Calculated properties

| Compound | Symmetry | System | Theory | Remark | E_vac − E_CBM [eV] |
|---|---|---|---|---|---|
| Bi1 K1 Se1 Te1(11-20) | R3m | 8.7 Å slab | DFT-r2SCAN | - | 2.86 |
| Cs1 H1 Se1(1 0 0) | P2_1/m | 9.5 Å slab | DFT-r2SCAN | - | 1.13 |
| Cl1 Cs2 H1 O1 | - | (010) thin film, roughly 9 angstroms thick, using the ordered phase's crystallographic axes, outermost cesium atoms replaced by thallium | DFT-HSE06 | - | 0.82 |
| Ba1 In2 Te4(1 0 0) | I422 | 16.9 Å slab | HISS | - | 4.04 |
| stannite Cu2CdSiTe4(1 0 0) | - | 9.1 Å slab | DFT-HSE06 | doubtful: the cells may differ in a second way, such as a distortion that only some of them made, so their differences needn't come from the stated change | 4.58 |
| Bi1 S6 Sc3(0 1 0) | P2_1/m | 5.6 Å slab | DFT-HSE06 | - | 4.17 |
| ordered Sn0.5Si0.5O2(0 1 0) | Cmmm | 9.7 Å slab | DFT-PBEsol | - | 5.66 |
| TiTaO4 | P2/c | (010) surface, 11.3 Å film | DFT-HSE06 | - | 3.56 |